formula  space group  case  method  remark  result
Rb₂CdF₄  I4/mmm, No. 139  (001) biaxial strain, ε = +1.6%  HSEsol  -  computed energy gap 5.84 eV
ordered In₀.₂₅Ga₀.₇₅Te₀.₇₅S₀.₂₅  P3m1, No. 156  (0001) biaxial strain, ε = -2%  PET-OMAD-S+D3(BJ) (machine-learned potential)  without LO-TO splitting  highest Γ-point phonon frequency 296 cm⁻¹
ordered Sc₀.₅Al₀.₅N  R3̄m, No. 166  (0001) biaxial strain, ε = +3%  WC  -  computed energy gap 0.45 eV
ZrSiC₂  Pmn2₁, No. 31  lattice fixed to that of TiSiC₂  HSE06 hybrid DFT  -  computed smallest valence-to-conduction band gap at the same k-point 1.126 eV
CsAuF₆  R3̄m, No. 166  -  r2SCAN meta-GGA  -  unit cell dimension c 7.977 Å; calculated density 4.963 g/cm3; average nearest-neighbour interatomic distance 2.059 Å
ordered Mg₀.₂Zn₀.₈Se₀.₆Te₀.₄  R3m, No. 160  -  PBEsol+D3  -  effective mass of electrons 0.10 m₀
IrSnTe₄  C2/m, No. 12  uniaxial [001] strain of +3%  r²SCAN+SOC  -  DOS within ~0.2 eV of EF 0.386 states/eV per atom
BaSrH₃Cl  C2/m, No. 12  -  HISS+SOC  -  computed smallest valence-to-conduction band gap at the same k-point 3.395 eV
MgS  P4₂/mnm, No. 136  (110) biaxial strain, ε = -1%  PET-MAD-S 1.6+D3(BJ) (machine-learned potential)  -  orientation-averaged phonon thermal conductivity at 300 K 16.59 W/m-K; lattice contribution to the thermal conductivity normal to the c axis at 300 K 14.84 W/m-K; lattice thermal conductivity κL along c at 300 K 20.09 W/m-K; mean κ_lat of the monoisotopic crystal at T = 300 K 17.04 W/m-K
Ta₃In  P4/mmm, No. 123  uniaxial [001] strain of +1.6%  SCAN  -  DOS within ~0.2 eV of EF 0.530 states/eV per atom; average band velocity magnitude at EF 3.849 10⁵ m/s
Li₂AcBSe₃S  Cm, No. 8  -  SCAN+rVV10  -  mean atomic volume 20.8 Å3/atom
Ba2Cu3O5  Cmmm  -  HSE06 hybrid DFT  -  DOS within ~0.4 eV of EF 0.215 states/eV per atom
RuRh₂Pt  I4̄m2, No. 119  -  mBEEF  -  heat of formation -0.01 eV per atom
BaPtAl₃  I4mm, No. 107  -  optPBE-vdW  without LO-TO splitting  highest Γ-point phonon frequency 265 cm⁻¹
Pt₂Rh  I4/mmm, No. 139  -  r2SCAN meta-GGA  -  calculated density 18.48 g/cm3; average nearest-neighbour interatomic distance 2.729 Å; cell length a 2.749 Å; unit cell dimension c 11.73 Å; ⟨dNN⟩ (Rh site, 12-fold coordination) 2.735 Å
PbCd₂ZnSe₄  Pm, No. 6  -  r2SCAN meta-GGA  -  mean atomic volume 28.5 Å3/atom